Computed values

formula	symmetry	system	theory	remark	result
SrCuGe	I41md	(110) surface, 6.1 Å film	DFT-PBEsol	-	workfunction 3.43 eV
Sc6Ru5Co	Immm	neutral scandium-site vacancy (V_Sc) (next to 2 Co and 6 Ru), cell size N_atoms = 24	DFT (r2SCAN)	-	D(E) averaged from about 0.4 eV below to about 0.4 eV above E_F 0.900 states/eV per atom
Sc8C3Se3O	R-3m	nitrogen at the carbon position (N_C), on 1 of 6 sublattice sites	DFT (LDA)	doubtful: it includes the strain energy of another functional's geometry	substitution energy E_sub -3.01 eV
YNi4ZnSn2	R-3m	(11-20) surface, 6.3 Å film	DFT-PBEsol	-	workfunction 4.41 eV
CdSiAs2	P-4m2	neutral cadmium-site vacancy (V_Cd), cell size N_atoms = 32	r²SCAN+SOC	-	D(E) averaged from about 0.4 eV below to about 0.4 eV above E_F 0.246 states/eV per atom
CaAu2GaAl	P4/nmm	neutral gold-site vacancy (V_Au) (4-fold site), cell size N_atoms = 30	DFT (r2SCAN)	-	D(E) averaged from about 0.4 eV below to about 0.4 eV above E_F 0.414 states/eV per atom
Pd3AuZn4	P4/mmm	mercury at the gold position (Hg_Au), on 1 of 4 sublattice sites	DFT (r2SCAN)	-	substitution energy E_sub 0.76 eV
(110) WMo2Cr surface	P4/mmm	film thickness 4.3 Å	MS-PBEl	-	D(E) averaged from about 0.2 eV below to about 0.2 eV above E_F 1.051 states/eV per atom
MoSi7C8	I-4m2	gallium at the silicon position (Ga_Si) (site 2 of 2), on 1 of 14 sublattice sites	DFT (r2SCAN)	-	a-axis length 6.271 Å; c lattice constant 8.869 Å; mean distance between the dopant and its 4 nearest neighbours 2.014 Å; per-atom volume change ΔV/V_0 0.568 %
Cu3Ga3Se2Te4	C2	-	MS1	-	calculated maximum gap around the Fermi energy 0.398 eV; calculated E_gap (HOMO-LUMO) 0.398 eV
Sr2Pt4NiGa3	P-4m2	neutral native nickel interstitial (Ni_i), cell size N_atoms = 30	DFT-PBEsol	-	max. displacement of host atoms 0.604 Å
Y2NiAl4Si2	C2/m	palladium at the nickel position (Pd_Ni), on 1 of 4 sublattice sites	DFT (r2SCAN)	-	D(E) averaged from about 0.4 eV below to about 0.4 eV above E_F 0.312 states/eV per atom